{"formula": "CuCoScF7", "sg": "P-1", "xc": "r2SCAN+U", "remark": "the magnetic order is undecided", "largest site-resolved magnetic moment [Bohr magnetons]": 2.62, "magnetisation μ_0M [T]": 0.10, "energy of the lowest non-ferromagnetic order relative to the ferromagnetic state [meV per magnetic atom]": -8}
{"formula": "MgMn4Ge3", "sg": "Cmmm", "xc": "r²SCAN", "largest site-resolved magnetic moment [Bohr magnetons]": 3.72, "magnetisation μ_0M [T]": 0.00, "magnitude of the spin polarisation of the Fermi-level density of states [%]": 0.00, "energy of the lowest non-ferromagnetic order relative to the ferromagnetic state [meV per magnetic atom]": -38}
{"formula": "Cu2SiO3(SeO3)", "sg": "P2_1/c", "xc": "HSE06+D3", "largest site-resolved magnetic moment [Bohr magnetons]": 0.76, "magnetisation μ_0M [T]": 0.00, "energy of the lowest non-ferromagnetic order relative to the ferromagnetic state [meV per magnetic atom]": -5}
{"formula": "Y2W2O7", "sg": "C2", "xc": "r2SCAN+U", "remark": "the magnetic order is undecided", "largest site-resolved magnetic moment [Bohr magnetons]": 1.19, "magnetisation μ_0M [T]": 0.00}
{"formula": "Sc2RhO5", "sg": "Cc", "xc": "HSE06", "remark": "the magnetic order is undecided", "largest site-resolved magnetic moment [Bohr magnetons]": 0.48, "magnetisation μ_0M [T]": 0.13, "energy of the lowest non-ferromagnetic order relative to the ferromagnetic state [meV per magnetic atom]": 24}
{"formula": "ErCoGe", "sg": "P4/nmm", "xc": "r²SCAN", "remark": "4f moments left out", "largest site-resolved magnetic moment [Bohr magnetons]": 1.34, "magnetisation μ_0M [T]": 0.00, "magnitude of the spin polarisation of the Fermi-level density of states [%]": 0.00, "energy of the lowest non-ferromagnetic order relative to the ferromagnetic state [meV per magnetic atom]": -40}
{"formula": "BiCuNi2O6", "sg": "P1", "xc": "r2SCAN+U+rVV10", "largest site-resolved magnetic moment [Bohr magnetons]": 1.58, "magnetisation μ_0M [T]": 0.33, "magnitude of the spin polarisation of the Fermi-level density of states [%]": 100, "energy of the lowest non-ferromagnetic order relative to the ferromagnetic state [meV per magnetic atom]": 6}
{"formula": "Mn2RhGe", "sg": "P4/mmm", "xc": "r²SCAN", "largest site-resolved magnetic moment [Bohr magnetons]": 3.75, "magnetisation μ_0M [T]": 0.00, "magnitude of the spin polarisation of the Fermi-level density of states [%]": 0.00, "energy of the lowest non-ferromagnetic order relative to the ferromagnetic state [meV per magnetic atom]": -59}